Simulation summary

r2SCAN gives GaAlAsSb (R3m, rhombohedral) (remark: doubtful: it includes the strain energy of another functional's geometry) a formation energy per atom of -0.38 eV per atom.
PBEsol predicts that Mn₃IrN (Pm3̄m, cubic) (under biaxial strain of -0.5% in the (001) plane) (remark: doubtful) has a ρ of 12.12 g/cc, an avg. NN distance r_NN of 2.003 Å, a shortest Mn nearest-neighbour distance of 1.847 Å, a d_max from Mn to its first coordination shell of 1.862 Å and a strain along the (001) plane normal of 0.294 %.
PBEsol gives NaNCO (R3m, rhombohedral) a hole conductivity effective mass (directional harmonic mean) of 2.441 m₀.
PBEsol predicts that NaSi (C2/c, monoclinic) (under biaxial strain of +2.4% in the (001) plane) (remark: doubtful) has a hole conductivity effective mass (directional harmonic mean) of 0.802 m₀.
GW (G₀W₀@PBE) gives HfPtS₄ (P2/m, monoclinic) (under biaxial strain of +1.5% in the (100) plane) a calculated electronic band gap of 1.45 eV.
PBE gives HfW3C4 (P-43m) an average volume per atom of 13.6 Å3/atom.
GFN1-xTB (tight binding) gives 3R-MoS2 (R3m) (+3.6% uniaxial strain along [11-20], other dimensions held) (remark: doubtful: it relaxed to a cell whose proportions differ from the given one's by over 8%) a strain-induced change in total energy of 9.998 meV/atom and a uniaxial normal stress (compression negative) of 4.797 GPa.
PW91 predicts that InBAsSb (P3m1, trigonal) has a bulk modulus B_0 of 61 GPa.
LDA gives Pd2Ge (P63/mmc) an average DOS within approximately ±0.2 eV of the Fermi level of 0.518 states/eV per atom.
SevenNet-0 (machine-learned potential) predicts that NbMo (Pm3̄m, cubic) has a formation energy per atom of -0.22 eV per atom.
PBEsol+U gives SrMnO₃ (P6₃/mmc, hexagonal) (constrained to the BaMnO₃ lattice) a highest spin magnetic moment among all atomic sites of 3.074 μ_B. In experiments on unstrained SrMnO3 (cubic perovskite, Pm-3m), the ordered moment is 2.6 μB (for Mn).
PBEsol predicts that Zn₄Se₂STe (Pm, monoclinic) (under biaxial strain of +1.5% in the (010) plane) has a hole conductivity effective mass (directional harmonic mean) of 0.219 m₀, a strain-induced change in total energy of 3.331 meV/atom and an avg. in-plane stress (+ = tension) of 1.762 GPa.
LDA gives FeZnO₂ (P4mm, tetragonal) (remark: doubtful) a formation energy per atom of -1.15 eV per atom.
LDA predicts that SrSnPb₂ (P4/mmm, tetragonal) (pressure: 1 GPa) (remark: doubtful) has an average DOS within approximately ±0.2 eV of the Fermi level of 0.388 states/eV per atom and a Fermi velocity averaged over the Fermi surface of 4.688 10⁵ m/s.
PBE gives Co₃NiSiPb (P3m1, trigonal) an average DOS within approximately ±0.2 eV of the Fermi level of 1.180 states/eV per atom, a spin polarization near E_F of -46.78 % and a highest spin magnetic moment among all atomic sites of 0.906 μ_B.
PBEsol gives HfMn₆Sn₆ (P6/mmm, hexagonal) (non-spin-polarized) a total energy relative to the ferromagnetically initialized calculation of 424.2 meV per Mn atom.
PBE predicts that Pd₄SiGe₃ (I4mm, tetragonal) (under uniaxial strain of -0.8% in the [100] direction) has an average DOS within approximately ±0.2 eV of the Fermi level of 0.262 states/eV per atom, a strain-induced change in total energy of 0.591 meV/atom and a uniaxial normal stress (compression negative) of -1.491 GPa.
PET-OMat-S (machine-learned potential) gives Pb₂HfSnO₆ (Pmm2, orthorhombic) (under biaxial strain of -2% in the (010) plane) an average volume per atom of 14.1 Å3/atom.
HSE06@PBE predicts that Si₂As₂O (Cmc2₁, orthorhombic) (constrained to the Si₂P₂O lattice) has a calculated electronic band gap of 1.27 eV.
PBE+D3(BJ) gives 1T-SnSe2 (P-3m1) (-1.5% biaxial strain in the (0001) plane) a strain along the (0001) plane normal of 1.606 %.
revPBE predicts that Li₃Cl₂F (I4/mmm, tetragonal) has an average electron effective mass of 0.57 m₀.
LDA gives MgHgSe₂ (P4̄m2, tetragonal) a ρ of 5.949 g/cc, an avg. NN distance r_NN of 2.568 Å, an a-axis length of 4.267 Å, a lattice parameter c of 5.869 Å and a mean distance d_avg of the 4 nearest atoms from the Mg site of 2.547 Å.
PBEsol predicts that Al₃P₂As (P3m1, trigonal) has an average electron effective mass of 0.32 m₀.
r2SCAN predicts that Y₄As₂Te₃ (P6̄m2, hexagonal) has a softest optical mode frequency at q = 0 (negative if unstable) of -39.61 1/cm.